K₂Ga₆Se₇ [P6̄] was studied in r2SCAN+rVV10, where its ΔEf equals -0.8 eV atom⁻¹. Within r²SCAN, CaLuNi₂Ge₄ [Amm2] is found to have a ⟨σ_abs⟩/V over the 700–1350 nm band for a small sphere in H₂O of 8.7 μm² per μm³ and a ⟨σ_abs⟩/V over the 400–700 nm band for a small sphere in H₂O of 15.8 μm² per μm³. K₂PtTe₂ [Immm] was studied in r2SCAN, of the electrons alone, at long wavelengths, where its birefringence Δn equals 1.144 and its refraction index equals 2.542. Os₂AlSi [Pmma] was studied in r²SCAN, where its average volume per atom equals 13 Å^3/atom. Within r2SCAN+rVV10, Cs2HfCl6 [Fm-3m] is found to have a magnetic moment per atom of 0.0 μB per atom. Within PET-MAD, anharmonic (SCPH), static frequency at 300 K, on a structure that the potential relaxed and DFT didn't, Ca₂SF₂ [P3̄m1] (temperature: 300) is found to have a static frequency of the lowest Γ-point optical phonon at room temperature from SCPH with a machine-learned potential of 150 cm^-1. Within HSE, KYTe2 [R-3m] is found to have a calculated band-gap energy of 2.0 eV. BaVN₂ [Cmce] was studied in HSE, where its calculated band-gap energy equals 1.2 eV.